{"compound": "rhombohedral Ga3P2As", "space_group": "R3, no. 146", "method": "HSE06 hybrid DFT", "calculated width of the largest electronic gap close to EF [eV]": 1.908, "calculated energy gap between occupied and unoccupied states [eV]": 1.908}
{"compound": "B3Si", "space_group": "Imma", "system": "Ni substituting for Si (site 1 of 2), 1 in 8", "method": "WC", "remark": "doubtful: it includes the strain energy of another functional's geometry", "ΔE_sub [eV]": 2.23}
{"compound": "zinc oxide", "system": "Ca on the Zn site, 1 in every 18 substituted", "method": "DFT (PBEsol)", "optical absorption threshold at 10 per micron [eV]": 2.377, "reflectivity at 589 nm [%]": 14.44, "real refractive index (589 nm)": 2.172, "k (589 nm)": 0.305, "real refractive index (193 nm)": 2.165, "k (193 nm)": 0.633}
{"compound": "tetragonal ordered Ba1.5Ca0.5SrFeO6", "space_group": "P-4, no. 81", "method": "vdW-DF", "largest single-site spin moment (m_max) [μ_B]": 2.327}
{"compound": "monoclinic CaP2O4H4", "space_group": "C2/c, no. 15", "system": "F on the O site (2-fold site), 1 in every 16 substituted", "method": "rVV10", "total magnetization of the cell [μ_B]": 1, "largest single-site spin moment (m_max) [μ_B]": 0.121}
{"compound": "Al5As3Sb2", "space_group": "R3m", "system": "neutral As vacancy (site 2 of 3), 40-atom cell, from the pure elements", "method": "PET-OMat-S (machine-learned potential)", "defect formation enthalpy ΔHf [eV]": 3.48}
{"compound": "Mo2TiS5Se", "system": "I on the S site (site 1 of 5) in a sheet, 1 in every 15 substituted", "method": "r2SCAN meta-GGA", "remark": "doubtful", "work function φ [eV]": 5.57}
{"compound": "SiO2", "space_group": "Im-3m", "system": "B substituting for Si, 1 in 8", "method": "PBEsol+SOC", "total magnetization of the cell [μ_B]": 1, "largest single-site spin moment (m_max) [μ_B]": 0.191, "max. abs. orbital moment on a single atom [μ_B]": 0.002}
{"compound": "monoclinic ordered CuIn0.75Al0.25O2", "space_group": "C2/m, no. 12", "system": "neutral vacant In site (site 1 of 2), relative to the pure elements, supercell of 32 atoms", "method": "MACE-MPA-0+D3(BJ) (machine-learned potential)", "defect formation enthalpy ΔHf [eV]": 4.74}
{"compound": "tetragonal ordered Mg0.4Zn0.6Te", "space_group": "I-4m2, no. 119", "system": "(100) surface plane, 4.4 Å thin film", "method": "HSE12", "calculated band gap Eg [eV]": 3.55}
{"compound": "SrPd2Bi2", "space_group": "P-1", "system": "neutral Sr-on-Bi antisite (4-fold site), 30-atom cell, from the pure elements", "method": "BEEF-vdW", "remark": "doubtful: it includes the strain energy of another functional's geometry", "defect formation enthalpy ΔHf [eV]": -0.20}
{"compound": "tetragonal Ag2NaAsO4", "space_group": "I-42m, no. 121", "system": "Si on the As site, 1 in every 4 substituted", "method": "r2SCAN meta-GGA", "lattice constant a [Å]": 4.882, "cell length c [Å]": 9.883, "average distance from the dopant site to its 4 nearest neighbors [Å]": 1.633, "change in average atomic volume [%]": -2.102}
{"compound": "Cu3AsSe4", "space_group": "I-42m", "system": "Br substituting for Se, 1 in 16", "method": "PBEsol+D3", "electronic density of states near the Fermi level (within about 0.4 eV) [states/eV per atom]": 0.445}
{"compound": "tetragonal PdMnNb2", "space_group": "P4/mmm, no. 123", "method": "r2SCAN meta-GGA", "lattice constant a [Å]": 2.908, "cell length c [Å]": 7.249, "ρ [g/cm^3]": 9.406, "mean nearest-neighbour (NN) spacing [Å]": 2.673, "minimum atomic pair distance r_min [Å]": 2.600}
{"compound": "hexagonal ordered Ba0.75Ca0.25", "space_group": "P-6m2, no. 187", "system": "(11-20) surface plane, 6.3 Å thin film", "method": "DFT (PBEsol)", "remark": "doubtful: a label or description may not fit the structure that was computed", "work function φ [eV]": 2.44}
{"compound": "tetragonal Al6TiSc", "space_group": "P4/mmm, no. 123", "system": "Cd on the Al site (next to 8 Al, 2 Sc and 2 Ti), 1 in every 24 substituted", "method": "r2SCAN meta-GGA", "ΔE_sub [eV]": 0.49}
{"compound": "orthorhombic InRu3Sc2", "space_group": "Cmmm, no. 65", "method": "r2SCAN+D3(BJ)-ATM", "E_f [eV/atom]": -0.44}
{"compound": "Cu2Sb-type manganese aluminum germanide", "space_group": "P4/nmm, no. 129", "method": "PBEsol+DMFT", "largest long-lived d-shell local moment in the paramagnetic state [μ_B]": 2.113, "largest instantaneous d-shell moment m_inst [μ_B]": 2.687}
{"compound": "orthorhombic GaPtSc", "space_group": "Pnma, no. 62", "system": "(010) surface plane, 8.7 Å thin film", "method": "r2SCAN+SOC", "electronic density of states near the Fermi level (within about 0.2 eV) [states/eV per atom]": 0.493}
{"compound": "orthorhombic NbW2TiO8", "space_group": "Cmm2, no. 35", "system": "(010) surface plane, 6.9 Å thin film", "method": "HSE06 hybrid DFT", "work function φ [eV]": 5.19}
{"compound": "rhombohedral hexalithium uranate", "space_group": "R-3m, no. 166", "system": "(10-11) surface plane, 15.5 Å thin film", "method": "HISS+SOC", "calculated band gap Eg [eV]": 4.76}
{"compound": "RuO2", "space_group": "Pa-3", "system": "Bi substituting for Ru, 25% Bi", "method": "HSE06 hybrid DFT", "electronic density of states near the Fermi level (within about 0.4 eV) [states/eV per atom]": 0.262}
{"compound": "tetragonal ordered CaGe0.5Si0.5N2", "space_group": "I-4, no. 82", "system": "Bi on the Si site, 1 in every 4 substituted", "method": "HSE06 hybrid DFT", "calculated width of the largest electronic gap close to EF [eV]": 1.396, "calculated energy gap between occupied and unoccupied states [eV]": 0.987, "total magnetization of the cell [μ_B]": 1, "largest single-site spin moment (m_max) [μ_B]": 0.167}
{"compound": "monoclinic ordered Hg0.25Zn0.75S0.25Se0.75", "space_group": "Cm, no. 8", "system": "(010) surface plane, 6.0 Å thin film", "method": "HSE06 hybrid DFT", "surface energy σ [J/m2]": 0.34}
{"compound": "SrPd2Sb2", "space_group": "P4/nmm", "method": "MS-B86bl", "electronic density of states near the Fermi level (within about 0.2 eV) [states/eV per atom]": 0.458}
{"compound": "monoclinic IrCaB", "space_group": "C2/m, no. 12", "method": "PET-OMAD-S (machine-learned potential)", "remark": "doubtful", "lowest zone-center optical phonon frequency (negative if imaginary) [cm⁻¹]": 53.70}
{"compound": "tetragonal Au2Nb3", "space_group": "I4/mmm, no. 139", "method": "vdW-DF2", "electronic density of states near the Fermi level (within about 0.2 eV) [states/eV per atom]": 0.729}
{"compound": "cubic plutonium dodecaboride", "space_group": "Fm-3m, no. 225", "system": "(001) surface plane, 11.1 Å thin film", "method": "DFT (PBEsol)", "surface energy σ [J/m2]": 4.06}
{"compound": "tetragonal In2ScYN4", "space_group": "I-4m2, no. 119", "system": "(100) surface plane, 4.7 Å thin film", "method": "HSE06 hybrid DFT", "calculated smallest valence-to-conduction band gap at the same k-point [eV]": 1.964}
{"compound": "CoCdOS", "system": "(100) slab, approximately 11 Å thick, indexed in the ordered unit cell, with Pb on the outermost Cd sites", "method": "BEEF-vdW", "remark": "doubtful: the cells may differ in a second way, such as a distortion that only some of them made, so their differences needn't come from the stated change", "net magnetization [μ_B/atom]": 0.48}
{"compound": "Ca4Se3", "space_group": "R-3m", "system": "(10-11) surface, 10.6 Å film", "method": "PET-OMAD-S (machine-learned potential)", "remark": "doubtful: the cells may differ in a second way, such as a distortion that only some of them made, so their differences needn't come from the stated change", "surface energy σ [J/m2]": 0.83}
{"compound": "rhombohedral Sc2SbTe", "space_group": "R3m, no. 160", "system": "neutral Sc-on-Te antisite, calculated in a cell of 28 atoms", "method": "DFT (PBEsol)", "electronic density of states near the Fermi level (within about 0.4 eV) [states/eV per atom]": 0.750}